DFT results

GGA-PBEsol predicts that AlBP2 (R3m) (shear strain of +2.4% between the [1-100] and [0001] directions) has a calculated lowest direct band-gap energy E_dir of 1.452 eV. RS-DDH predicts that BaZnBO3F (P-6) has a calculated lowest direct band-gap energy E_dir of 7.634 eV. MVS gives inverse spinel cadmium orthostannate (Imma) a calculated lowest direct band-gap energy E_dir of 1.188 eV. HSE predicts that gallium niobate (C2/m) has a calculated lowest direct band-gap energy E_dir of 5.521 eV.